DFT results

When YAl2Si2 (P-3m1) is calculated with DFT (r2SCAN), the rms displacement along one axis at 298 K (Y) is 0.080 Å, the rms displacement along one axis at 298 K (Al) is 0.089 Å and the rms displacement along one axis at 298 K (Si) is 0.081 Å.
When PtP₂ (platinum diphosphide) (No. 58) is calculated with DFT (r2SCAN), the rms displacement along one axis at 298 K (Pt) is 0.049 Å and the rms displacement along one axis at 298 K (P) is 0.057 Å.
When copper scandium oxide (Cu₃ScO₆) (No. 65) is calculated with DFT (r2SCAN), the rms displacement along one axis at 298 K (Cu) is 0.060 Å, the rms displacement along one axis at 298 K (Sc) is 0.097 Å and the rms displacement along one axis at 298 K (O) is 0.072 Å.
When the Hf-Fe-Ni-Bi compound Hf₂FeNiBi₂ (No. 122) is calculated with DFT (r2SCAN), the rms displacement along one axis at 298 K (Hf) is 0.067 Å, the rms displacement along one axis at 298 K (Fe) is 0.065 Å, the rms displacement along one axis at 298 K (Ni) is 0.070 Å and the rms displacement along one axis at 298 K (Bi) is 0.065 Å.
When K₂TeO₃ (potassium tellurite) (No. 147) is calculated with DFT (r2SCAN), the rms displacement along one axis at 298 K (K) is 0.146 Å, the rms displacement along one axis at 298 K (Te) is 0.115 Å and the rms displacement along one axis at 298 K (O) is 0.164 Å.
We ran DFT (r2SCAN) on K2Zr(BO3)2 (R-3m) and found that its rms displacement along one axis at 298 K (K) is 0.112 Å, its rms displacement along one axis at 298 K (Zr) is 0.074 Å, its rms displacement along one axis at 298 K (B) is 0.081 Å and its rms displacement along one axis at 298 K (O) is 0.105 Å.
When RhF3 (R-3c) is calculated with DFT (r2SCAN), the rms displacement along one axis at 298 K (Rh) is 0.064 Å and the rms displacement along one axis at 298 K (F) is 0.093 Å.
We ran r²SCAN+rVV10 on YOCl (yttrium oxychloride) (No. 166) and found that its rms displacement along one axis at 298 K (Y) is 0.079 Å, its rms displacement along one axis at 298 K (O) is 0.087 Å and its rms displacement along one axis at 298 K (Cl) is 0.101 Å.
When Ag2MgGeTe4 (I-42m) is calculated with r²SCAN+rVV10, the rms displacement along one axis at 298 K (Ag) is 0.195 Å, the rms displacement along one axis at 298 K (Mg) is 0.157 Å, the rms displacement along one axis at 298 K (Ge) is 0.122 Å and the rms displacement along one axis at 298 K (Te) is 0.144 Å.
When yttrium copper scandium telluride (YCu₂ScTe₄) (No. 10) is calculated with r²SCAN+rVV10, the rms displacement along one axis at 298 K (Y) is 0.104 Å, the rms displacement along one axis at 298 K (Cu) is 0.127 Å, the rms displacement along one axis at 298 K (Sc) is 0.114 Å and the rms displacement along one axis at 298 K (Te) is 0.105 Å.
When calcium indium fluoride (CaInF₅) (No. 15) is calculated with DFT (r2SCAN), the rms displacement along one axis at 298 K (Ca) is 0.097 Å, the rms displacement along one axis at 298 K (In) is 0.085 Å and the rms displacement along one axis at 298 K (F) is 0.159 Å.
When Ba2SiO4 (P21/m) is calculated with DFT (r2SCAN), the rms displacement along one axis at 298 K (Ba) is 0.105 Å, the rms displacement along one axis at 298 K (Si) is 0.094 Å and the rms displacement along one axis at 298 K (O) is 0.120 Å.
When eta-Zn₂Mg is calculated with DFT (r2SCAN), the rms displacement along one axis at 298 K (Mg) is 0.104 Å and the rms displacement along one axis at 298 K (Zn) is 0.098 Å.
When Ni2CoTeO6 (R3) is calculated with r²SCAN+U, the rms displacement along one axis at 298 K (Ni) is 0.065 Å, the rms displacement along one axis at 298 K (Co) is 0.071 Å, the rms displacement along one axis at 298 K (Te) is 0.052 Å and the rms displacement along one axis at 298 K (O) is 0.071 Å.
We ran DFT (r2SCAN) on TaP (tantalum phosphide) (No. 109) and found that its rms displacement along one axis at 298 K (Ta) is 0.049 Å and its rms displacement along one axis at 298 K (P) is 0.056 Å.
We ran DFT (r2SCAN) on Mg₃(AsO₄)₂ (magnesium arsenate) (No. 14) and found that its rms displacement along one axis at 298 K (Mg) is 0.084 Å, its rms displacement along one axis at 298 K (As) is 0.072 Å and its rms displacement along one axis at 298 K (O) is 0.093 Å.
We ran r²SCAN+rVV10 on orthorhombic silicon phosphide (No. 36) and found that its rms displacement along one axis at 298 K (Si) is 0.094 Å and its rms displacement along one axis at 298 K (P) is 0.097 Å.
When CdO (cadmium oxide) (No. 140) is calculated with DFT (r2SCAN), the rms displacement along one axis at 298 K (Cd) is 0.097 Å and the rms displacement along one axis at 298 K (O) is 0.099 Å.
We ran DFT (r2SCAN) on ScSe2 (C2/m) and found that its rms displacement along one axis at 298 K (Sc) is 0.093 Å and its rms displacement along one axis at 298 K (Se) is 0.092 Å.
When CuSeO3 (P21/c) is calculated with r²SCAN+rVV10, the rms displacement along one axis at 298 K (Cu) is 0.095 Å, the rms displacement along one axis at 298 K (Se) is 0.085 Å and the rms displacement along one axis at 298 K (O) is 0.105 Å.
We ran DFT (r2SCAN) on GaLiGeO₄ (No. 148) and found that its rms displacement along one axis at 298 K (Li) is 0.107 Å, its rms displacement along one axis at 298 K (Ga) is 0.080 Å, its rms displacement along one axis at 298 K (Ge) is 0.075 Å and its rms displacement along one axis at 298 K (O) is 0.098 Å.
We ran DFT (r2SCAN) on thorium manganese germanide (ThMn₂Ge₂) (No. 139) and found that its rms displacement along one axis at 298 K (Th) is 0.070 Å, its rms displacement along one axis at 298 K (Mn) is 0.080 Å and its rms displacement along one axis at 298 K (Ge) is 0.076 Å.
When Sr4Zn6F19 (I23) is calculated with DFT (r2SCAN), the rms displacement along one axis at 298 K (Sr) is 0.096 Å, the rms displacement along one axis at 298 K (Zn) is 0.098 Å and the rms displacement along one axis at 298 K (F) is 0.114 Å.
We ran DFT (r2SCAN) on MgGe(BO3)2 (R-3) and found that its rms displacement along one axis at 298 K (Mg) is 0.070 Å, its rms displacement along one axis at 298 K (Ge) is 0.052 Å, its rms displacement along one axis at 298 K (B) is 0.062 Å and its rms displacement along one axis at 298 K (O) is 0.065 Å.